Simulation summary

With HSE06 hybrid DFT, we obtain for oxygen vacancy near the interface of (0001)-oriented Al₀.₂₅Ga₀.₇₅N with Al₂O₃ (2.7 Å deep in a-Al₂O₃ on Ga-face Al₀.₂₅Ga₀.₇₅N (0001), interface 1, 4 Al neighbours) (remark: one site in one model) a net spin moment, q = +1 of 1 Bohr magnetons, a minimum Al–Al distance across the vacancy (q = +1) of 2.61 Å and a peak single-atom spin from Hirshfeld population analysis, on Al, in the +1 charge state of 0.22 Bohr magnetons. With HSE06 hybrid DFT, we obtain for a C dangling bond (backed by three Si) near the interface of nitrided SiO2 on 4H-SiC(11-20) (0.8 Å into the 4H-SiC from interface 2) (remark: one site in one model) a net spin moment, q = +1 of 0.00 Bohr magnetons, a shortest bond length of the C atom, to Si, charge state +1 of 1.865 Å and an IAO atomic charge of C for the defect in charge state +1 of -0.61 e. Calculations on Cl on S's site beside Cl on S's site in the same plane in free-standing monolayer 2H-WS2 with HSE06 hybrid DFT (remark: such sites, shapes and spins missed their lab check) yield a total magnetic moment (spin only) in charge state +2 of 0.0 Bohr magnetons, a total magnetic moment (spin only) in charge state +1 of 1 Bohr magnetons and a total magnetic moment (spin only) in charge state -1 of 1 Bohr magnetons. With HSE06 hybrid DFT, we obtain for interstitial H near the Si₀.₅Ge₀.₅/Si(001) interface, with the Si₀.₅Ge₀.₅ pseudomorphic (d = 4.2 Å from interface 1 into Si₀.₅Ge₀.₅, q = +1: 2 Si neighbours, q = -1: 1 Si neighbours) (remark: one site in one model) a net spin moment, q = +1 of 0.00 Bohr magnetons, a shortest bond length of the H atom, to Si, charge state +1 of 1.595 Å and an IAO atomic charge of H for the defect in charge state +1 of -0.14 e. Calculations on an O vacancy near the Al₂O₃/cation-terminated In₀.₅Ga₀.₅As(001) interface (0.0 Å into the amorphous Al2O3 from interface 2, the lower cation-terminated (001) face of In0.5Ga0.5As against Al2O3, at a site bonded to 1 Al + 1 Ga + 1 In) with HSE06 hybrid DFT (remark: one site in one model) yield a net spin moment, q = 0 of 0.00 Bohr magnetons and a shortest interatomic distance across the vacant site, Al-Ga, for charge state q = 0 of 3.37 Å. With HSE06 hybrid DFT, we obtain for 2V_Se (adjacent, same sublayer) in free-standing monolayer 1T-ZrSe₂ (remark: the spin is unsure; a carrier spreads over the cell; such sites, shapes and spins missed their lab check) a total magnetic moment (spin only) in charge state +2 of 2 Bohr magnetons and a total magnetic moment (spin only) in charge state +1 of 3 Bohr magnetons. With HSE06 hybrid DFT, we obtain for N on S's site in free-standing monolayer PdS2 (pentagonal) (remark: such sites, shapes and spins missed their lab check) a total magnetic moment (spin only) in charge state +1 of 0.0 Bohr magnetons, a N–S bond length to the nearest neighbor (q = +1) of 1.55 Å, a Bader charge of N for the defect in charge state +1 of -1.18 e, a total magnetic moment (spin only) in charge state 0 of 1 Bohr magnetons, a N–S bond length to the nearest neighbor (q = 0) of 1.63 Å and a Bader charge of N for the defect in charge state 0 of -1.08 e. With HSE06 hybrid DFT, we obtain for DB_Ge (Ge2O back-bond configuration) with added F near the HfO₂/Ge(001) interface (interface 2 (lower Ge(001) face in contact with HfO₂), 0.3 Å into the Ge) (remark: one site in one model) a net spin moment, q = 0 of 0.00 Bohr magnetons, a shortest bond length of the F atom, to Ge, charge state 0 of 1.718 Å and an IAO atomic charge of F for the defect in charge state 0 of -0.49 e. With HSE06 hybrid DFT, we obtain for near-interfacial V_O in an amorphous Al₂O₃/InGaZnO₄ bilayer, both layers amorphous (4.3 Å deep in the a-Al₂O₃ layer measured from interface 1, bonded to 4 Al) (remark: one site in one model) a net spin moment, q = +1 of 1 Bohr magnetons, a minimum Al–Al distance across the vacancy (q = +1) of 2.91 Å and a peak single-atom spin from Hirshfeld population analysis, on Al, in the +1 charge state of 0.22 Bohr magnetons. With HSE06 hybrid DFT, we obtain for near-interfacial V_O in an amorphous Al₂O₃/InGaZn₄O₇ bilayer, both layers amorphous (5.1 Å deep in the a-Al₂O₃ layer measured from interface 2, bonded to 3 Al) (remark: one site in one model) a net spin moment, q = 0 of 0.00 Bohr magnetons and a minimum Al–Al distance across the vacancy (q = 0) of 2.44 Å. With HSE06 hybrid DFT, we obtain for an N vacancy with added O near the interface of SiO2 on the polar faces of GaN (d = 1.3 Å into GaN, interface 1: Ga-polar GaN(0001)/SiO₂) (remark: one site in one model) a net spin moment, q = 0 of 1 Bohr magnetons, a shortest bond length of the O atom, to Ga, charge state 0 of 1.976 Å, an IAO atomic charge of O for the defect in charge state 0 of -0.71 e and a peak single-atom spin from Hirshfeld population analysis, on Ga, in the 0 charge state of 0.53 Bohr magnetons. Calculations on V_O–F complex near the a-SiO₂/a-InGaZnO₄ interface (z = 0.8 Å into amorphous InGaZnO₄, with z = 0 at interface 1) with HSE06 hybrid DFT (remark: one site in one model) yield a net spin moment, q = +1 of 0.00 Bohr magnetons, a shortest bond length of the F atom, to Si, charge state +1 of 1.626 Å and an IAO atomic charge of F for the defect in charge state +1 of -0.52 e. With HSE06 hybrid DFT, we obtain for O vacancy decorated with 2 H atoms near the amorphous HfO₂/amorphous InGa₃Zn₂O₈ interface (z = 1.4 Å into amorphous InGa₃Zn₂O₈, with z = 0 at interface 1) (remark: one site in one model; the passivant doesn't stay bonded at the defect) a net spin moment, q = +3 of 1 Bohr magnetons and a peak single-atom spin from Hirshfeld population analysis, on Ga, in the +3 charge state of 0.30 Bohr magnetons. Calculations on Se/graphene (single atom, free-standing sheet, C₆-ring vacancy with its 6 edge atoms replaced by N) (at its deepest site) with HSE06-D3(BJ) on r2SCAN+rVV10 geometries (remark: the spin state depends on the k-mesh) yield a net spin moment of 0.00 Bohr magnetons. Calculations on a Si dangling bond (backed by three O) near the interface of SiO2 on Si(110) (4.3 Å into the amorphous SiO2 from interface 2) with HSE06 hybrid DFT (remark: one site in one model) yield a net spin moment, q = +1 of 0.00 Bohr magnetons, a shortest bond length of the Si atom, to O, charge state +1 of 1.567 Å and an IAO atomic charge of Si for the defect in charge state +1 of 1.84 e. Calculations on the hydrogen–nitrogen-vacancy complex in the vicinity of the Si(001)–Si₃N₄ interface (0.1 Å from interface 1 on the Si side) with HSE06 hybrid DFT (remark: one site in one model) yield a net spin moment, q = 0 of 0.00 Bohr magnetons, a shortest bond length of the H atom, to Si, charge state 0 of 1.505 Å and an IAO atomic charge of H for the defect in charge state 0 of -0.20 e. Calculations on substitutional Na on the In site in freestanding InSe monolayer with HSE06 hybrid DFT (remark: the same atoms are lower as another defect; such sites, shapes and spins missed their lab check) yield a total magnetic moment (spin only) in charge state +2 of 0.0 Bohr magnetons, a Na–Se bond length to the nearest neighbor (q = +2) of 2.79 Å, a Bader charge of Na for the defect in charge state +2 of 0.83 e, a total magnetic moment (spin only) in charge state +1 of 1 Bohr magnetons, a Na–Se bond length to the nearest neighbor (q = +1) of 2.77 Å and a Bader charge of Na for the defect in charge state +1 of 0.83 e. With HSE06 hybrid DFT, we obtain for a three-coordinate Ge site (all three neighbors Si) close to the interface in SiO₂-covered unstrained Si₀.₇₅Ge₀.₂₅(001) (0.6 Å from interface 2 on the Si₀.₇₅Ge₀.₂₅ side) (remark: one site in one model) a net spin moment, q = -1 of 0.00 Bohr magnetons, a shortest bond length of the Ge atom, to Si, charge state -1 of 2.38 Å and an IAO atomic charge of Ge for the defect in charge state -1 of -0.33 e. With r2SCAN meta-GGA, we obtain for an additional indium atom in an amorphous Si-rich SiN:H matrix with 13 atomic percent hydrogen (charge state 0, averaged over the lowest-energy site in each cell) (remark: the glass is a bond-switching model; charge or spin leaves the guest in some cells) a net magnetic moment (spin) of 1 Bohr magnetons. With HSE06 hybrid DFT, we obtain for a V_O–Y complex (2 Y in place of 2 Hf adjacent to the vacancy) near the HfO₂/In₂O₃ interface (both amorphous) (z = 0.0 Å into amorphous HfO₂, with z = 0 at interface 1) (remark: one site in one model) a net spin moment, q = 0 of 0.00 Bohr magnetons. With HSE06 hybrid DFT, we obtain for Si dangling bond with two N and one O back bonds near the Si(001)/Si₄O₅N₂ interface (z = 1.9 Å into amorphous Si₄O₅N₂, with z = 0 at interface 1) (remark: one site in one model) a net spin moment, q = -1 of 0.00 Bohr magnetons, a shortest bond length of the Si atom, to O, charge state -1 of 1.706 Å and an IAO atomic charge of Si for the defect in charge state -1 of 0.73 e. With HSE06 hybrid DFT, we obtain for a Si dangling bond (backed by three Si) with added Cl near the interface of Al2O3 on Si(001) (0.9 Å into the Si from interface 1, the upper (001) face of Si against Al2O3) (remark: one site in one model; the passivant also bonds to other atoms) a net spin moment, q = 0 of 0.00 Bohr magnetons, a shortest bond length of the Cl atom, to Si, charge state 0 of 2.094 Å and an IAO atomic charge of Cl for the defect in charge state 0 of -0.12 e. Calculations on Mg_B defect in a freestanding h-BN monolayer with HSE06 hybrid DFT (remark: such sites, shapes and spins missed their lab check) yield a total magnetic moment (spin only) in charge state +1 of 2 Bohr magnetons, a Mg–N bond length to the nearest neighbor (q = +1) of 1.96 Å, a Bader charge of Mg for the defect in charge state +1 of 1.71 e, a total magnetic moment (spin only) in charge state 0 of 1 Bohr magnetons, a Mg–N bond length to the nearest neighbor (q = 0) of 1.89 Å and a Bader charge of Mg for the defect in charge state 0 of 1.69 e. With HSE06 hybrid DFT, we obtain for a vanadium-for-molybdenum substitution paired with an adjacent hydrogen adatom in free-standing 2H-phase monolayer MoS₂ (remark: such sites, shapes and spins missed their lab check) a total magnetic moment (spin only) in charge state 0 of 0.0 Bohr magnetons, a V–S bond length to the nearest neighbor (q = 0) of 2.30 Å, a Bader charge of V for the defect in charge state 0 of 1.45 e, a H–S bond length to the nearest neighbor (q = 0) of 1.35 Å, a vertical distance of H above the outermost atomic plane, charge 0 of 1.20 Å and a Bader charge of H for the defect in charge state 0 of 0.07 e.